clean monoclinic HfO2(001) surface, C atom (bonded to 3 H and N; one of 2 alike) of intact adsorbed HNMe2, θ = 0.95 nm⁻² by HSE06 ΔSCF on r²SCAN+rVV10 geometries (remark: not checked against measurements; the surface is metastable, as it has a lower form) -> ΔBE C 1s vs. HNMe2(g), C bonded to 3 H and N 0.18 eV
α-cristobalite SiO2(101) with 2.4 OSiMe3 and 2.4 OH per nm², F atom (in C5H5F3O2; bonded to C; one of 3 alike) of reacted trifluoroacetylacetone (enol) (turned into C6H8F3O2 (with CH3 from the slab, on Si)), coverage 0.61 per nm² by r²SCAN ΔSCF on r²SCAN+rVV10 geometries (remark: its lab check passed, but had no case like this; one of several forms of this termination; other products may be lower) -> E_B(F 1s) (adsorbate-free surface E_vac = 0, calibrated to one experimental line) 692.63 eV